| Crystal | Case | Functional | Remark | Result |
|---|---|---|---|---|
| amorphous HfO2 surface bearing 6.7 OH groups per nm² | reaction [C6H6N]* + HfCp(OMe)3 → OMe* + [C6H6N]Hf(C5H5)(OMe)2 (HfCp(OMe)3 = (cyclopentadienyl)trimethoxohafnium) at a full inhibitor layer of aniline (bound by aniline + OH* → C6H6N* + H2O; 4.2 per nm²), less one molecule per cell,, in-plane cell area 1.19 nm² | optB88-vdW//r2SCAN+rVV10 | not checked against measurements; one patch of a glass that a learned potential made | ΔE_r for non-interacting reactants going to non-interacting products 0.29 eV |
| amorphous Ta2O5 (4.7 OH per nm²) that has undergone O-H* + MoOF4 → O-MoOF3* + HF | reaction MoOF3* + H2 → MoHOF2* + HF, 1.27 nm² surface unit cell, gas-phase pressure of 10 Pa | transition-state theory on HSE06-D3(BJ)//r2SCAN+rVV10 | not checked against measurements; an unconfirmed saddle; one patch of a glass that a learned potential made; the precursor's own reaction is doubtful; the slab has a lower form; with estimated vibrations | activation energy for reaction out of the adsorbed state from the Arrhenius equation at 250 °C 1.27 eV; base-10 logarithm of the unimolecular rate constant from the adsorbed state in s⁻¹ at 250 °C -1.1; decadic logarithm of the reaction probability per incident molecule at 250 °C -13.6 |